First-principles data

crystal & symmetry & functional & remark & highest zone-center phonon frequency [cm-1] \\
\hline
tetragonal KAg$_{2}$P & I4/mmm & r2SCAN+rVV10 & without LO-TO splitting & 303 \\
Li2CaSnS4 & I-42m & r2SCAN & without LO-TO splitting & 400 \\
tetragonal RbTiF5 & P4/m & r2SCAN & without LO-TO splitting & 621 \\
MoO3·H2O & Cmc21 & r2SCAN+rVV10 & without LO-TO splitting & 3477 \\
rhombohedral CsTa(BO3)2 & R3m & r2SCAN & without LO-TO splitting & 1229 \\
rhombohedral PrZr$_{3}$F$_{15}$ & R3m & r2SCAN & without LO-TO splitting & 653 \\
tetragonal NaBe$_{4}$AlP$_{4}$ & I$\bar{4}$m2 & r2SCAN+rVV10 & without LO-TO splitting & 602 \\
hexagonal lanthanum fluoride & P6$_{3}$/mmc & r2SCAN & without LO-TO splitting & 451 \\